We ran DFT-r2SCAN on the 193Ir Mössbauer effect in IrSi₂Ta₂ (space group C2/m) and found that its Mössbauer quadrupole splitting of iridium is 2.23 mm/s, its Ir-site Vzz is 12.7 ×10²¹ V/m² and its ηQ(Ir) is 0.95.
We ran DFT-r2SCAN on the 197Au Mössbauer effect in Ag₄AuIn (space group C2/m) and found that its Mössbauer quadrupole splitting of gold is 0.47 mm/s, its Au-site Vzz is 4.29 ×10²¹ V/m² and its ηQ(Au) is 0.38.
We ran DFT-r2SCAN on the 197Au Mössbauer effect in AuO₆Y₃ (space group P1̄) and found that its Mössbauer quadrupole splitting of gold is 1.37 mm/s, its Au-site Vzz is 12.2 ×10²¹ V/m² and its ηQ(Au) is 0.56.
We ran DFT-r2SCAN on the 193Ir Mössbauer effect in IrPd₃Sc₂Sn₄ (space group P4̄m2) and found that its Mössbauer quadrupole splitting of iridium is -1.92 mm/s, its Ir-site Vzz is -12.4 ×10²¹ V/m² and its ηQ(Ir) is 0.00.
When the 193Ir Mössbauer effect in IrPt₃ (space group P4/nmm) is calculated with DFT-r2SCAN, the Mössbauer quadrupole splitting of iridium is -0.42 mm/s, the Ir-site Vzz is -2.76 ×10²¹ V/m² and the ηQ(Ir) is 0.00.
When the 197Au Mössbauer effect in Au₄CeZn₂ (space group I4/mmm) is calculated with DFT-r2SCAN, the Mössbauer quadrupole splitting of gold is 1.52 mm/s, the Au-site Vzz is 13.7 ×10²¹ V/m² and the ηQ(Au) is 0.56.
When the 193Ir Mössbauer spectrum of HfIrCu (space group Cmcm) is calculated with DFT-r2SCAN, the Mössbauer quadrupole splitting of iridium is -1.44 mm/s, the Ir-site Vzz is -9.33 ×10²¹ V/m² and the ηQ(Ir) is 0.00.
When the 197Au Mössbauer effect in Au₆PdZn₈ (space group R3̄) is calculated with DFT-r2SCAN, the Mössbauer quadrupole splitting of gold is 1.27 mm/s, the Au-site Vzz is 10.7 ×10²¹ V/m² and the ηQ(Au) is 0.86.
We ran DFT-r2SCAN on the 197Au Mössbauer spectrum of CaAuIn (space group P-6m2) and found that its Mössbauer quadrupole splitting of gold is 3.77 mm/s, its Au-site Vzz is 35.5 ×10²¹ V/m² and its ηQ(Au) is 0.00.
When the 197Au Mössbauer effect in Au₂Hf₃Zn₄ (space group C2/m) is calculated with DFT-r2SCAN, the Mössbauer quadrupole splitting of gold is 2.42 mm/s, the Au-site Vzz is 22.8 ×10²¹ V/m² and the ηQ(Au) is 0.09.
When the 193Ir Mössbauer effect in AgIrZn₂ (space group P4/mmm) is calculated with DFT-r2SCAN, the Mössbauer quadrupole splitting of iridium is 2.76 mm/s, the Ir-site Vzz is 17.9 ×10²¹ V/m² and the ηQ(Ir) is 0.00.
We ran DFT-r2SCAN on the 197Au Mössbauer effect in Au₂GaSc₂ (space group P4/mbm) and found that its Mössbauer quadrupole splitting of gold is 2.02 mm/s, its Au-site Vzz is 16.6 ×10²¹ V/m² and its ηQ(Au) is 0.99.